Calculated properties

optB88-vdW run on C8Si6TaV (Pm), uniaxially strained by -1.5% along [100] finished: net magnetic moment = 0.06 μB/atom
DFT-r2SCAN run on full-Heusler AlCo2Fe, +1.6% (110) biaxial strain finished: net magnetic moment = 1.26 μB/atom; vs observed: unstrained AlCo2Fe (Fm-3m): saturation moment per atom 1.32 μB (low temperature compared to Tc, SQUID magnetometry)